## W$_3$Te (space group Pm$\bar{3}$n)
DFT-PBEsol results
B$_0$: 247 GPa

## In$_3$AlAs$_2$P$_2$ (space group P3m1)
DFT-PBEsol results
ΔH$_f$: -0.2 eV/atom

## rock-salt TaC (space group Fm$\bar{3}$m), uniaxially strained by -1.5% along [111]
DFT-r2SCAN results
lowest Γ-point phonon frequency excluding acoustic modes (imaginary reported as negative): 545.0 cm-1

## Si2N2O (space group Cmc21), -1% uniaxial strain along [001]
PET-OMat-S (machine-learned potential) results
lattice thermal conductivity (κ$_{xx}$ + κ$_{yy}$ + κ$_{zz}$)/3 at 300 K: 71.41 W m⁻¹ K⁻¹
average lattice thermal conductivity of the isotopically pure crystal at 300 K: 72.48 W m⁻¹ K⁻¹